First-principles data

4H-SiC, Bi atom occupying a Si lattice site (Bi_Si), polytype: 4H, site: Si (hexagonal), charge: +1 e by r²SCAN + T-matrix (remark: not checked against measurements; the defect's scattering is probably a little low; a charged defect's resonance can depend on the cell's size) → lowest resonant phonon-scattering frequency (sharp or broad, from the scattering phase shifts) 3.6 THz